At the LAK on r2SCAN geometries level, a Zn atom (neighbours O at 1.92, 1.97, 2.00 and 2.00 Å; nearest metal Zn at 3.17 Å; 3.14 Å from the defect) at an O vacancy holding one H (charge 0; as H on metal; the missing O was bonded to 2 In and 1 Ga; nearest metals Ga at 1.8 Å, In at 2.0 Å, In at 3.0 Å, Zn at 3.1 Å and In at 3.8 Å) in a-InGaZnO4 (low density, 4.75 g/cc) (remark: not checked against measurements; a learned potential made the glass; the isotropic part lacks core polarization; this form is never the stable one in HSE06) shows an A_iso(⁶⁷Zn) of 5.9 MHz, a ⁶⁷Zn hyperfine tensor eigenvalue closest to zero of 4.6 MHz, a principal value of A(⁶⁷Zn) with the second-largest magnitude of 5.5 MHz and a largest-magnitude ⁶⁷Zn A-tensor principal component of 7.7 MHz.
At the HSE06 on r2SCAN geometries level, a Zn atom (neighbours O at 1.87, 1.93 and 1.94 Å; nearest metal Ga at 2.79 Å; 1.6 Å from the defect) at an O vacancy (charge +1; the missing O was bonded to 1 Ga and 2 Zn; nearest metals Zn at 1.6 Å, Ga at 1.8 Å, Zn at 2.4 Å, Ga at 3.2 Å and Zn at 3.4 Å) in gallium zinc oxide (amorphous, 1 Ga per 2 Zn) (remark: not checked against measurements; a learned potential made the glass; the isotropic part lacks core polarization; this form is never the stable one in HSE06) shows an A_iso(⁶⁷Zn) of 101 MHz, a ⁶⁷Zn hyperfine tensor eigenvalue closest to zero of 89.0 MHz, a principal value of A(⁶⁷Zn) with the second-largest magnitude of 92.0 MHz and a largest-magnitude ⁶⁷Zn A-tensor principal component of 121 MHz.